Calculated properties

InN (P63mc) with Se on 2.78% of the N sites (8.9×10²⁰ cm⁻³), periodic array of neutral dopants, at the undoped r2SCAN lattice, no spin-orbit coupling
functional: r2SCAN meta-GGA
remark: not checked against measurements
number of free electrons per dopant: 1

F-doped α-Ga$_{2}$O$_{3}$ (R-3c) with 4.17% of the O sites substituted (2.6×10²¹ cm⁻³), periodic array of neutral dopants, at the undoped r2SCAN lattice, no spin-orbit coupling
functional: LAK on r2SCAN geometries
remark: not checked against measurements
number of free electrons per dopant: 1

orthorhombic Pmc2₁ MgZnO$_{2}$ with Zr at 1.3×10²¹ cm⁻³ on 6.25% of Mg sites, ordered alloy, periodic array of neutral dopants, at the undoped r2SCAN lattice, no spin-orbit coupling
functional: r2SCAN meta-GGA
remark: not checked against measurements
number of free electrons per dopant: 2

InGaZnO$_{4}$ (R3m) doped with fluorine to 4.9×10²⁰ atoms/cm³ (1% of the oxygen sites), crystal with Ga and Zn in separate layers, periodic array of neutral dopants, site beside 1 Ga and 3 Zn, at the undoped r2SCAN lattice, site symmetry 3m, no spin-orbit coupling
functional: TASK on r2SCAN geometries
remark: not checked against measurements; another form is close in energy, and other methods may prefer it
number of free electrons per dopant: 1

Zn2SnO4 (P4122) with Ti on 3.12% of the Zn sites (7.7×10²⁰ cm⁻³), periodic array of neutral dopants, site beside 6 O, at the undoped r2SCAN lattice, no spin-orbit coupling
functional: LAK on r2SCAN geometries
remark: not checked against measurements; one dopant per cell can't show mixed charge states
number of free electrons per dopant: 1

F-43m InSb containing 9.0×10²⁰ cm⁻³ of Te_Sb defects (6.25% of Sb sites), periodic array of neutral dopants, at the undoped r2SCAN+rVV10 lattice, no spin-orbit coupling
functional: HSE06 on r2SCAN geometries
remark: not checked against measurements
number of free electrons per dopant: 1
computed band gap of the undoped host: 0.315 eV

In-site-doped In$_{2}$O$_{3}$ (Ia-3) with [Mo]/([Mo] + [In]) = 3.12% (9.5×10²⁰ cm⁻³), periodic array of neutral dopants, site beside 6 O, at the undoped r2SCAN lattice, site symmetry -3, no spin-orbit coupling
functional: r2SCAN meta-GGA
remark: not checked against measurements; another form is close in energy, and other methods may prefer it; one dopant per cell can't show mixed charge states; dopant states pin the Fermi level, so the carrier count is an estimate
number of free electrons per dopant: 0.22

F-43m CdTe containing 4.5×10²⁰ cm⁻³ of I_Te defects (3.12% of Te sites), periodic array of neutral dopants, at the undoped r2SCAN+rVV10 lattice, no spin-orbit coupling
functional: HSE06 on r2SCAN geometries
remark: not checked against measurements
number of free electrons per dopant: 1
computed band gap of the undoped host: 1.543 eV

rutile GeO2 (P42/mnm) with Cl on 2.08% of the O sites (1.5×10²¹ cm⁻³), periodic array of neutral dopants, at the undoped r2SCAN lattice, no spin-orbit coupling
functional: TASK on r2SCAN geometries
remark: not checked against measurements
number of free electrons per dopant: 1

Ia-3 phase of In$_{2}$O$_{3}$ in which selenium substitutes for 6.25% of the indium atoms (1.9×10²¹ dopants per cm³), periodic array of neutral dopants, site beside 6 O, at the undoped r2SCAN lattice, site symmetry 1, no spin-orbit coupling
functional: LAK on r2SCAN geometries
remark: not checked against measurements; another form is close in energy, and other methods may prefer it; one dopant per cell can't show mixed charge states
number of free electrons per dopant: 1